{"compound": "GaAl2N2Sb", "space_group": "No. 4", "method": "PET-OMAD-S (machine-learned potential)", "bulk modulus [GPa]": 120}
{"compound": "Ti3ReNi2", "space_group": "No. 123", "system": "-1.5% uniaxial strain along [100]", "method": "r²SCAN", "lowest optical phonon at the zone centre (negative if imaginary) [cm⁻¹]": 100.3}